1. rutile-type zirconia, under biaxial strain of +0.5% in the (001) plane: MACE-MPA-0+D3(BJ) (machine-learned potential) E(ε) − E(0) 0.636 meV/atom, ⟨σ_∥⟩ (tension positive) 1.545 GPa
2. WMoN2 (space group Cc), -3% biaxial strain in the (001) plane, other dimensions held: SevenNet-0 (machine-learned potential) E(ε) − E(0) 49.52 meV/atom, ⟨σ_∥⟩ (tension positive) -26.41 GPa
3. Mg5O8Zn3 (space group R3m), under biaxial strain of -0.5% in the (0001) plane: SevenNet-0 (machine-learned potential) E(ε) − E(0) 0.517 meV/atom, ⟨σ_∥⟩ (tension positive) -1.687 GPa
4. CdO2Zn (space group P3m1), +1.5% equibiaxial strain in (0001), other strain components zero: HSEsol (remark: doubtful: it includes the strain energy of another functional's geometry) E(ε) − E(0) 22.31 meV/atom
5. B4 magnesium oxide, +2.4% [0001] uniaxial strain, lateral dimensions fixed: r2SCAN meta-GGA E(ε) − E(0) 2.727 meV/atom, uniaxial stress (tension positive) 3.193 GPa
6. AsBi4IO4 (space group C2/m), uniaxially strained by -1.5% along [001]: r2SCAN meta-GGA E(ε) − E(0) 1.156 meV/atom, uniaxial stress (tension positive) -1.216 GPa
7. TaNbO5 (space group Pmm2), +5.4% shear strain between [010] and [100]: DFT (PBEsol) E(ε) − E(0) 2.537 meV/atom, shearing stress 1.077 GPa
8. CGe4Si5 (space group I-4m2), under biaxial strain of +2% in the (001) plane: DFT (PBE) E(ε) − E(0) 7.465 meV/atom, ⟨σ_∥⟩ (tension positive) 3.072 GPa
9. lithium niobate (space group P2_1/c), uniaxially strained by -1.5% along [010]: DFT (PBEsol) E(ε) − E(0) 0.924 meV/atom, uniaxial stress (tension positive) -1.532 GPa
10. GeN2OSi (space group Cc), uniaxially strained by +1% along [010]: MACE-MPA-0+D3(BJ) (machine-learned potential) E(ε) − E(0) 0.628 meV/atom, uniaxial stress (tension positive) 1.571 GPa
11. PbSeSnTe (space group P4/mmm), uniaxially strained by +3% along [001]: DFT-LDA E(ε) − E(0) 10.42 meV/atom, uniaxial stress (tension positive) 3.627 GPa
12. ferric oxide (space group R-3c), uniaxially strained by +2% along [11-20]: CHGNet 0.3.0 (machine-learned potential) E(ε) − E(0) 1.888 meV/atom, uniaxial stress (tension positive) 2.971 GPa
13. HfSeTe, atomically thin sheet, strained +0.75% along both in-plane axes: r2SCAN meta-GGA E(ε) − E(0) 0.915 meV/atom, mean in-plane 2D stress (positive = tensile) 0.571 N/m
14. Ge3Sn (space group P-3m1), under biaxial strain of +1.5% in the (0001) plane: GFN1-xTB (tight binding) E(ε) − E(0) 3.930 meV/atom, ⟨σ_∥⟩ (tension positive) 1.474 GPa
15. B1 strontium telluride, under biaxial strain of -3.6% in the (111) plane: DFT (PBEsol) E(ε) − E(0) 17.80 meV/atom, ⟨σ_∥⟩ (tension positive) -2.277 GPa
16. F5Li3Na2 (space group I4/mmm), under biaxial strain of +3% in the (001) plane: DFT (PBEsol) E(ε) − E(0) 5.842 meV/atom, ⟨σ_∥⟩ (tension positive) 2.859 GPa
17. Ca6GeO2Sn (space group P4/mmm), under biaxial strain of +2.4% in the (001) plane: DFT-LDA E(ε) − E(0) 10.48 meV/atom, ⟨σ_∥⟩ (tension positive) 3.235 GPa
18. high quartz (silica), under biaxial strain of -1% in the (11-20) plane: r2SCAN meta-GGA E(ε) − E(0) 2.126 meV/atom, ⟨σ_∥⟩ (tension positive) -2.228 GPa
19. Ga4InP5 (space group Imm2), uniaxially strained by +1.5% along [100]: GFN1-xTB (tight binding) E(ε) − E(0) 1.521 meV/atom, uniaxial stress (tension positive) 1.419 GPa
20. Al2AsP (space group P-4m2), uniaxially strained by -1.5% along [001]: DFT-LDA E(ε) − E(0) 1.179 meV/atom, uniaxial stress (tension positive) -1.152 GPa
21. AuInPdPt (space group Pmm2), under biaxial strain of +0.5% in the (001) plane: PET-OMat-S (machine-learned potential) E(ε) − E(0) 0.504 meV/atom, ⟨σ_∥⟩ (tension positive) 0.938 GPa
22. GaIn2SSe2, atomically thin sheet, uniaxial strain ε_xx = -0.75%, x ∥ shortest lattice vector: DFT (PBEsol) E(ε) − E(0) 0.367 meV/atom, uniaxial stress (tension positive) -0.440 N/m
23. N2TaW (space group Cm), under biaxial strain of +0.8% in the (001) plane: MACE-MPA-0 (machine-learned potential) E(ε) − E(0) 1.304 meV/atom, ⟨σ_∥⟩ (tension positive) 2.160 GPa
24. CuAlCr4S8 (space group F-43m), +1% biaxial strain in the (111) plane: MACE-MPA-0 (machine-learned potential) E(ε) − E(0) 1.820 meV/atom, ⟨σ_∥⟩ (tension positive) 1.638 GPa